intergranular diffusion of Ru along the Σ5 (001) twist grain boundary of fcc Ir by PBEsol (remark: the same calculation in r2SCAN missed its lab check) → energy of substitutional Ru relative to the lowest-energy Ru configuration there 0.00 eV, energy of substitutional Ru paired with an Ir-site vacancy, relative to the lowest-energy Ru state there 1.40 eV, interstitial or interstitialcy Ru defect energy, with the most stable Ru state there as zero 2.71 eV
grain boundary diffusion of Ru along the Σ5 (210)[001] symmetric tilt grain boundary in fcc Rh by r2SCAN (remark: this method missed its lab check) → energy of substitutional Ru relative to the lowest-energy Ru configuration there 0.00 eV, interstitial or interstitialcy Ru defect energy, with the most stable Ru state there as zero 1.23 eV